Simulation summary

Q: What does r2SCAN+rVV10 give for a surface Si atom (bonded to 3 N, and to O of the adsorbate; 0.3 Å above the adsorbate-free surface's top heavy atom) beside intact adsorbed EtOH on bare (10-10) face of beta-Si3N4 (at a coverage of 0.76/nm²) (remark: a bond of the surface opens)?
A: The shortest Si–N bond is 1.66 Å, the longest Si–N bond length is 1.68 Å and the surface–adsorbate Si–O bond length is 1.80 Å.